Computed values

Task: estimate the SevenNet-0 (machine-learned potential) result for BaRh$_{3}$B$_{2}$ (barium rhodium boride) [P6/mmm, no. 191] (-1% (0001) biaxial strain) (remark: without LO-TO splitting).
Answer: maximum zone-center phonon frequency (no LO-TO splitting) 447 cm^-1

Task: estimate the PET-OMat-S (machine-learned potential) result for Al$_{4}$P$_{3}$As [Amm2, no. 38].
Answer: lowest zone-centre optic mode frequency (negative when imaginary) 82.93 cm^-1, Tr(κ$_{L}$)/3 at 300 K 48.59 W/m-K and mean phonon thermal conductivity κ$_{ph}$ at 300 K, excluding phonon-isotope scattering 48.59 W/m-K

Q: What does DFT-r2SCAN give for Au$_{3}$TaSe$_{4}$ (gold tantalum selenide) [P-43m, no. 215] (remark: doubtful: two programs disagree under PBEsol)?
A: The V/N is 28 A^3/atom.

Task: estimate the DFT-PBEsol result for TiSn$_{3}$C$_{4}$ (titanium tin carbide) [P3m1, no. 156] (remark: doubtful).
Answer: average electron effective mass 0.71 m_0

Q: What does DD-r²SCANH give for KTlSn$_{2}$Br$_{6}$ (potassium thallium tin bromide) [R3, no. 146]?
A: The theoretical direct gap E$_{g}$,dir is 4.067 eV.

Q: What does AM05 give for YCuOSe [P4/nmm, no. 129] (under 5 GPa pressure) (remark: without LO-TO splitting)?
A: The maximum zone-center phonon frequency (no LO-TO splitting) is 545 cm^-1.

Q: What does DFT-HSE06 give for Mg$_{2}$Co$_{3}$As (magnesium cobalt arsenide) [R-3m, no. 166] (remark: doubtful: the run may have ended in a false, metastable or unconverged electronic or spin state; without LO-TO splitting)?
A: The maximum zone-center phonon frequency (no LO-TO splitting) is 332 cm^-1.

Task: estimate the DFT-r2SCAN result for KCaAs (potassium calcium arsenide) [P4/nmm, no. 129].
Answer: V/N 33 A^3/atom

Task: estimate the DFT-r2SCAN result for Na$_{2}$AcScSe$_{4}$ (sodium actinium scandium selenide) [P2/m, no. 10] (remark: doubtful).
Answer: average electron effective mass 0.73 m_0

Task: estimate the PET-OMat-S (machine-learned potential) result for Ti$_{2}$ZrNi$_{4}$Sb$_{4}$ (titanium zirconium nickel antimonide) [I-42m, no. 121].
Answer: V/N 19 A^3/atom

Task: estimate the Stillinger-Weber (force field) result for CdZn$_{5}$S$_{5}$Se [P3m1, no. 156].
Answer: C44 27.92 GPa, Poisson's ratio ν$_{H}$ in the Hill approximation 0.327, isotropic aggregate V$_{P}$ 5.265 km/s, transverse wave speed c$_{T}$ in a polycrystalline solid 2.670 km/s and Debye temperature (elastic) 322.4 K

Q: What does DFT (LDA) give for BaRhCoP$_{2}$ (barium rhodium cobalt phosphide) [I-4m2, no. 119] (keeping the BaRhCoAs$_{2}$ lattice)?
A: The density of states N(E) averaged over approximately E$_{F}$ ± 0.2 eV is 0.884 states/eV per atom, the spin polarization around the Fermi energy is 11.84 % and the largest local magnetic moment (spin contribution) is 0.412 Bohr magnetons.